crystal & space group & functional & remark & B/G ratio & longitudinal wave speed c_L [km s⁻¹] & shear-wave speed c_s [km s⁻¹] & average elastic wave velocity v_m [km s⁻¹] & Debye characteristic temperature [K] & minimal lattice thermal conductivity (k_min) [W m-1 K-1] \\
\hline
rhombohedral V₁₁W₂ & R3̄m & r²SCAN & metallic, and in good metals electrons carry most of the heat & 2.65 & 5.63 & 2.82 & 3.16 & 391 & 1.1 \\
FeMoO4F & C2/c & r2SCAN+U & - & 1.24 & 4.61 & 2.87 & 3.16 & 387 & 0.97 \\
monoclinic K₂ZrGe₂O₇ & C2/c & r²SCAN & - & 1.58 & 5.49 & 3.21 & 3.56 & 435 & 1.1 \\
tetragonal CoMnTeO₆ & P4₂nm & r2SCAN+U & - & 2.00 & 7.52 & 4.12 & 4.59 & 626 & 1.8 \\
double perovskite Ba₂CaOsO₆ & - & r²SCAN & - & 2.03 & 5.51 & 3.00 & 3.35 & 407 & 1.1 \\
tetragonal TiAgAuIn & I4̄m2 & r²SCAN & metallic, and in good metals electrons carry most of the heat & 3.88 & 3.85 & 1.69 & 1.91 & 216 & 0.58 \\
orthorhombic La₂NiPdGe₄ & Amm2 & r²SCAN & metallic, and in good metals electrons carry most of the heat & 2.08 & 4.63 & 2.51 & 2.80 & 306 & 0.72 \\
trigonal ScMg₄Zn₇ & P3m1 & r²SCAN & metallic, and in good metals electrons carry most of the heat & 2.03 & 4.87 & 2.65 & 2.96 & 344 & 0.86 \\
rhombohedral Ba₄Pd₃ & R3̄m & r²SCAN & metallic, and in good metals electrons carry most of the heat & 2.64 & 2.67 & 1.34 & 1.50 & 139 & 0.29 \\
rhombohedral Sr₃Rh₂Cu & R3̄c & r²SCAN & metallic, and in good metals electrons carry most of the heat & 2.23 & 3.79 & 2.01 & 2.24 & 223 & 0.48 \\
CsLi2(OH)3 & P21/m & r²SCAN & - & 1.77 & 3.87 & 2.20 & 2.45 & 324 & 0.91 \\
tetragonal In₂GeTe & I4̄2d & r2SCAN+rVV10 & - & 2.18 & 3.63 & 1.94 & 2.16 & 202 & 0.41 \\
tetragonal Zr₂MnAg & P4/mmm & r²SCAN & metallic, and in good metals electrons carry most of the heat & 2.25 & 4.51 & 2.38 & 2.67 & 295 & 0.72 \\
tetragonal PtAl₄B & I4₁/amd & r²SCAN & metallic, and in good metals electrons carry most of the heat & 2.01 & 6.23 & 3.41 & 3.80 & 457 & 1.2 \\
cubic Y₂Rh₆BC & Fm3̄m & r²SCAN & metallic, and in good metals electrons carry most of the heat & 2.45 & 5.78 & 2.97 & 3.33 & 407 & 1.1 \\
monoclinic Sc₈CoAu₂ & C2/m & r²SCAN & metallic, and in good metals electrons carry most of the heat & 1.89 & 4.71 & 2.62 & 2.92 & 316 & 0.73 \\